First-principles data

| Crystal | Space group | Functional | Result |
|---|---|---|---|
| GaSnO₂Cl | P2₁/m, #11 | r2SCAN+rVV10 | mean Bader effective charge Q_B of Ga 1.89 e; mean Bader effective charge Q_B of Sn 1.43 e; mean Bader effective charge Q_B of O -1.34 e; mean Bader effective charge Q_B of Cl -0.64 e |
| Sr₂VO(PO₄)₂ | Cc, #9 | r2SCAN+U shifted to the HSE06 gap | energy at which direct absorption first reaches 1 per micrometre 4.01 eV; computed E_onset − E_g 1.05 eV; energy at which direct absorption first reaches 10 per micrometre 5.13 eV; coefficient of direct absorption for 589 nm light 0.00 per μm; η_max of an ideal 0.5 μm thick solar cell (direct transitions only) 1.5 % |
| Sc4AsSe4 | I4/m | r2SCAN | mean Bader effective charge Q_B of Sc 1.71 e; mean Bader effective charge Q_B of As -1.48 e; mean Bader effective charge Q_B of Se -1.34 e |
| In₂TiF₈ | C2/m, #12 | r2SCAN+U+rVV10 | conduction-band effective mass 0.87 m_0 |
| Sn₂B₂O₅ | P1, #1 | r2SCAN shifted to the HSE06 gap | real part of the refractive index at 589 nm with the electric field 30° off the b axis 2.13; RI at 589 nm (47° from the c axis) 2.14; refractive index for 589 nm light polarised at an angle of 47° to the a-axis 2.16 |
| TiBiSb | Ima2, #46 | r2SCAN | number of 5s electrons per antimony atom in filled states 1.7; normalized first moment of the occupied Sb 5s projected density of states about E_F -9.50 eV; number of 5p electrons per antimony atom in filled states 3.5; normalized first moment of the occupied Sb 5p projected density of states about E_F -3.20 eV |
| SrLaAgTe3 | Pnma | r2SCAN+rVV10 | electron effective mass along [010] 0.42 m_0; m_e* along a 1.2 m_0; electron mass parallel to the c-axis 1.2 m_0 |
| LiBaBi | P6₃/mmc, #194 | r2SCAN+rVV10 | cell volume per atom 33 Å³/atom |
| Y₅Ru₄Zn | P4/mmm, #123 | r2SCAN | worst-axis resistivity scaling figure of merit ρ_0 × λ 11.3 ×10⁻¹⁶ Ω m² |
| AgFe₂Cl₆ | C2, #5 | r2SCAN+U+rVV10 | conduction-band effective mass at 23° from [101] 19 m_0; electron effective mass along [010] 49 m_0 |
| Mg₃(BO₃)₂ | R-3c, #167 | r2SCAN | mean Bader effective charge Q_B of Mg 1.78 e; mean Bader effective charge Q_B of B 2.41 e; mean Bader effective charge Q_B of O -1.69 e |
| Mn₃CoPd₁₂ | P4/mmm, #123 | r2SCAN | E_form -0.3 eV/atom |
| Sc₂NiPt₃Ga₂ | P3m1, #156 | r2SCAN | mean Bader effective charge Q_B of Sc 1.70 e; mean Bader effective charge Q_B of Ni -0.41 e; mean Bader effective charge Q_B of Pt -1.33 e; mean Bader effective charge Q_B of Ga 0.49 e |
| CsCo(SO₄)₂ | P-1, #2 | r2SCAN+U | cell volume per atom 15 Å³/atom |
| C₃₄H₃₂CoN₆O₆ | P-1, #2 | r2SCAN+rVV10 | mean Bader effective charge Q_B of N -1.05 e; mean Bader effective charge Q_B of H 0.15 e; mean Bader effective charge Q_B of Co 1.45 e; mean Bader effective charge Q_B of C 0.22 e; mean Bader effective charge Q_B of O -1.27 e |
| EuRhSi₃ | I4mm, #107 | r2SCAN+U | mean local plus induced spin moment per Eu atom 6.93 Bohr magnetons |
| Ca2Pt2Bi | C2/c | r2SCAN | optical reflectivity R at 450 nm 43 %; optical reflectivity R at 550 nm 47 %; optical reflectivity R at 633 nm 45 %; optical reflectivity R at 650 nm 45 % |
| Bi2CuIrO6 | P21/c | r2SCAN | size of the spin moment per copper atom with spin-orbit interaction included 0.46 Bohr magnetons |
| BaCa₂Zn₂Ga₂ | R-3m, #166 | r2SCAN | E_form -0.4 eV/atom |
| SrAl₂C₂ | P-3m1, #164 | r2SCAN | unsigned quadrupole coupling constant (QCC) of Al 3.00 MHz; Al NQR frequency ν_NQR (highest line) 0.899 MHz; C-site V_zz 0.157 ×10²¹ V/m²; asymmetry parameter of the electric field gradient at C 0.00 |
| Sc4CoSn | C2/c | r2SCAN | number of 3d electrons per scandium atom in filled states 1.8; normalized first moment of the occupied Sc 3d projected density of states about E_F -1.48 eV; number of 3d electrons per cobalt atom in filled states 7.9; normalized first moment of the occupied Co 3d projected density of states about E_F -1.98 eV; number of 5s electrons per tin atom in filled states 1.5; normalized first moment of the occupied Sn 5s projected density of states about E_F -7.73 eV |
| BaPt2Sb2 | P4/nmm | r2SCAN | optical absorption per unit volume of a small spherical particle in water between 400 and 700 nm 23 μm²/μm³; optical absorption per unit volume of a small spherical particle in water between 700 and 1350 nm 7.7 μm²/μm³ |
| CeAg₂Br₈ | C2/m, #12 | r2SCAN+rVV10 | formation energy relative to the convex hull 59 meV/atom; cohesion energy 2.96 eV/atom; ρ 4.50 g/cc |
| Li₂ZrGeTe₄ | P2/m, #10 | r2SCAN+rVV10 | perceptual lightness L* 66; a* coordinate in CIELAB color space 8; CIELAB b* (+ yellow, − blue) -3; C* 9 |